Computed values

* Sm3Tl5 in Cmcm: DFT (r2SCAN) resistivity–mean free path product along the worst axis 30.1 ×10⁻¹⁶ Ω m²
* La₃Cu₃Zn₈ in No. 71: DFT (r2SCAN) resistivity–mean free path product along the worst axis 27.3 ×10⁻¹⁶ Ω m²
* ScCoIn₂ in No. 63: DFT (r2SCAN) resistivity–mean free path product along the worst axis 202 ×10⁻¹⁶ Ω m²
* MgPd₅Te in No. 123: DFT (r2SCAN) resistivity–mean free path product along the worst axis 27.6 ×10⁻¹⁶ Ω m²
* Sc4RhPt2Zn in R-3m: DFT (r2SCAN) resistivity–mean free path product along the worst axis 14.4 ×10⁻¹⁶ Ω m²
* Nb₃Mo₂Au in No. 123: DFT (r2SCAN) resistivity–mean free path product along the worst axis 11.1 ×10⁻¹⁶ Ω m²
* Sr2Au5Si3 in Ibam: DFT (r2SCAN) resistivity–mean free path product along the worst axis 29.4 ×10⁻¹⁶ Ω m²
* Sc₃Au₄Zn₂ in No. 12: DFT (r2SCAN) resistivity–mean free path product along the worst axis 20.3 ×10⁻¹⁶ Ω m²